We ran PBEsol ΔSCF on r2SCAN+rVV10 geometries on a surface Ni atom (bonded to H, 6 Al and 4 Ni, and to Si of the adsorbate; level with the adsorbate-free surface's top heavy atom; one of 2 alike) beside intact adsorbed SiH3(NiPr2) on clean NiAl(110) surface (adsorbed at a surface density of 1.08 × 10¹⁴ per cm²) (remark: its lab check passed, but had no case like this; partly dissociated, with a bond stretched by over 18%) and found that its Ni 2p3/2 binding energy (referenced to the Fermi level, calibrated to one measured line) is 853.26 eV and its XPS chemical shift of Ni 2p3/2 from the substrate component is 0.39 eV.